Simulation summary

Calculations on ZnAu₂CuBa₄ in Cm, #8 with AM05 yield a D(E) averaged from about 0.4 eV below to about 0.4 eV above E_F of 0.680 states/eV per atom.

With MACE-MPA-0 (machine-learned potential), we obtain for a vanadium atom occupying a Mo lattice site (site 1 of 2) in SnMo₂S₆ in P3m1, #156 (substituted fraction x = 1/8) (remark: doubtful: it includes the strain energy of another functional's geometry) a substitution energy E_sub of 0.24 eV.

Calculations on YCuSe2 in P2/m with r2SCAN yield a Debye temperature (elastic) of 268.1 K.

With r2SCAN, we obtain for a Se atom occupying a N lattice site (site 3 of 4) in Zr₂Hf₅C₃N₄ in Cm, #8 (substituted fraction x = 1/12) a D(E) averaged from about 0.4 eV below to about 0.4 eV above E_F of 0.245 states/eV per atom.

Calculations on a neutral O vacancy defect (site 3 of 3) in MnSr₂Ge₂O₇ melilite (48-atom supercell, referenced to the pure elements) with r2SCAN yield an E_form of 3.65 eV.

With r2SCAN, we obtain for SnGe3 in P3m1 a D(E) averaged from about 0.4 eV below to about 0.4 eV above E_F of 0.164 states/eV per atom.

Calculations on a NbSrO₃(112̄0) slab in R3̄c, #167 (5.7 Å thick film) with PBEsol+DMFT yield a maximum long-time d-shell magnetic moment in the paramagnetic phase of 0.458 μB, a largest instantaneous d-shell magnetic moment of 1.506 μB and a QP mass enhancement of 1.529.

With r2SCAN, we obtain for a Na atom occupying a Sn lattice site in SnTi₃ in Pm3̄m, #221 (substituted fraction x = 1/8) a substitution energy E_sub of 3.87 eV.